SiO2/4H-SiC stack with (0001) and (000-1) interfaces, model's 21 Si atoms bonded to four O in the amorphous SiO2 in a stack; PBEsol on HSE06 geometries (remark: atoms' shifts narrowly missed their lab check; one small model of the interface; the frozen core made Si's shifts 12% too large in test molecules; includes this model's interface dipole); mean initial-state Si 2p binding-energy shift (relative to the mean line inside the 4H-SiC): 0.85 eV; lowest initial-state Si 2p binding-energy shift (relative to the mean line inside the 4H-SiC): 0.38 eV; highest initial-state Si 2p binding-energy shift (relative to the mean line inside the 4H-SiC): 1.17 eV
nitrided SiO2 on Si(001), model's 21 Si atoms bonded to four O in the amorphous SiO2 in a stack; PBEsol on HSE06 geometries (remark: atoms' shifts narrowly missed their lab check; one small model of the interface; the frozen core made Si's shifts 12% too large in test molecules; includes this model's interface dipole); mean Si 2p chemical shift (initial state) from the average binding energy in the bulk-like Si region: 1.46 eV; lower end of the range of initial-state Si 2p binding energy shifts from the average line inside the Si: 1.16 eV; maximum initial-state Si 2p CLS with respect to the Si-interior average: 1.65 eV
nitrided SiO2 on Si0.75Ge0.25(110) strained to Si, model's 10 Si atoms bonded to three O and one N in the amorphous SiO2 in a stack; PBEsol on HSE06 geometries (remark: atoms' shifts narrowly missed their lab check; one small model of the interface; the frozen core made Si's shifts 12% too large in test molecules; includes this model's interface dipole); site-averaged Si 2p XPS binding energy shift from the mean peak position inside the Si0.75Ge0.25 (initial-state approximation): 1.17 eV; minimum silicon 2p binding energy shift excluding final-state effects, measured from the average line inside the Si0.75Ge0.25: 1.01 eV; max. initial-state Si 2p CLS (vs. Si0.75Ge0.25-interior average): 1.31 eV
film of HfO2 on nitrided-SiO2/Si(001), model's 10 Si atoms bonded to two O and two Si in the Si in a stack; PBEsol on HSE06 geometries (remark: atoms' shifts narrowly missed their lab check; one small model of the interface; the frozen core made Si's shifts 12% too large in test molecules); mean Si 2p chemical shift (initial state) from the average binding energy in the bulk-like Si region: 0.89 eV; lower end of the range of initial-state Si 2p binding energy shifts from the average line inside the Si: 0.53 eV; maximum initial-state Si 2p CLS with respect to the Si-interior average: 1.19 eV
Si3N4 film on the Si(001) substrate, model's 3 Si atoms bonded to three Si and one N in the Si in a stack; PBEsol on HSE06 geometries (remark: atoms' shifts narrowly missed their lab check; one small model of the interface; the frozen core made Si's shifts 12% too large in test molecules); mean Si 2p chemical shift (initial state) from the average binding energy in the bulk-like Si region: 0.26 eV; lower end of the range of initial-state Si 2p binding energy shifts from the average line inside the Si: 0.03 eV; maximum initial-state Si 2p CLS with respect to the Si-interior average: 0.52 eV
SiO2 on the polar faces of Al0.25Ga0.75N, model's 7 Si atoms bonded to three O and one N in the amorphous SiO2 in a stack; PBEsol on HSE06 geometries (remark: atoms' shifts narrowly missed their lab check; one small model of the interface; the frozen core made Si's shifts 12% too large in test molecules); mean initial-state ΔBE(Si 2p) relative to the a-SiO2 interior average: -0.14 eV; min. initial-state Si 2p CLS (vs. a-SiO2 interior average): -0.67 eV; highest initial-state contribution to the silicon 2p binding-energy shift relative to the mean line inside the a-SiO2: 0.68 eV
orthorhombic HfO2(100) slab supported on non-crystalline SiO2, model's 36 Si atoms bonded to four O in the amorphous SiO2 in a stack; PBEsol on HSE06 geometries (remark: atoms' shifts narrowly missed their lab check; one small model of the interface; the frozen core made Si's shifts 12% too large in test molecules); mean initial-state ΔBE(Si 2p) relative to the a-SiO2 interior average: -0.07 eV; min. initial-state Si 2p CLS (vs. a-SiO2 interior average): -0.60 eV; highest initial-state contribution to the silicon 2p binding-energy shift relative to the mean line inside the a-SiO2: 0.40 eV
HfO2/SiO2 on Si0.5Ge0.5(001) pseudomorphically strained to Si, model's 4 Si atoms bonded to three Si and one Ge in the Si0.5Ge0.5 in a stack; PBEsol on HSE06 geometries (remark: atoms' shifts narrowly missed their lab check; one small model of the interface; the alloy is an ordered stand-in; the frozen core made Si's shifts 12% too large in test molecules); site-averaged Si 2p XPS binding energy shift from the mean peak position inside the Si0.5Ge0.5 (initial-state approximation): -0.31 eV; minimum silicon 2p binding energy shift excluding final-state effects, measured from the average line inside the Si0.5Ge0.5: -0.47 eV; max. initial-state Si 2p CLS (vs. Si0.5Ge0.5-interior average): -0.25 eV
SiO2 on relaxed Si0.25Ge0.75(001), model's 2 Si atoms bonded to two Ge and two O in the Si0.25Ge0.75 in a stack; PBEsol on HSE06 geometries (remark: atoms' shifts narrowly missed their lab check; one small model of the interface; the alloy is an ordered stand-in; the frozen core made Si's shifts 12% too large in test molecules); site-averaged Si 2p XPS binding energy shift from the mean peak position inside the Si0.25Ge0.75 (initial-state approximation): 0.63 eV; minimum silicon 2p binding energy shift excluding final-state effects, measured from the average line inside the Si0.25Ge0.75: 0.63 eV; max. initial-state Si 2p CLS (vs. Si0.25Ge0.75-interior average): 0.64 eV
HfO2/SiO2 on Si0.75Ge0.25(001) pseudomorphically strained to Si, model's 13 Si atoms bonded to four O in the amorphous SiO2 on the channel's upper face in a stack; PBEsol on HSE06 geometries (remark: atoms' shifts narrowly missed their lab check; one small model of the interface; the alloy is an ordered stand-in; the frozen core made Si's shifts 12% too large in test molecules; includes this model's interface dipole); site-averaged Si 2p XPS binding energy shift from the mean peak position inside the Si0.75Ge0.25 (initial-state approximation): 1.37 eV; minimum silicon 2p binding energy shift excluding final-state effects, measured from the average line inside the Si0.75Ge0.25: 0.93 eV; max. initial-state Si 2p CLS (vs. Si0.75Ge0.25-interior average): 1.77 eV